{"formula": "trigonal NbReTe4", "sg": "P3m1", "case": "under 3 GPa", "xc": "r2SCAN+rVV10", "density of states within about 0.2 eV of the Fermi energy [states/eV per atom]": 0.663}